crystal; space group; method; result
Li₄AlTaO₆; Amm2; DFT (PBEsol); hole mass (harmonic mean over directions) 1.971 m_e
NaAg₃I₄; P-43m; r²SCAN+D3(BJ); volume 37 Å³/atom
RhCo₄Ag; P-6; DFT (r2SCAN); "density of states within about 0.2 eV of the Fermi level 0.731 states/eV per atom; spin polarisation near the Fermi level -60.60 %; largest spin moment on one atom 2.042 μB"
L12 Pd₃Mn; Pm-3m; DFT (PBE); elastic Debye temperature 319.5 K